[B3LYP-D4/C-PCM with 12 explicit outer waters] [SiO2F2]²⁻(aq), tetrahedral geometry, singlet state: Si–F bond length (avg.) = 1.637 Å, mean Si–O(oxido) bond length = 1.588 Å, number of hydrogen bonds donated to outer-sphere water molecules = 0.00, number of H-bonds accepted from outer-shell waters = 7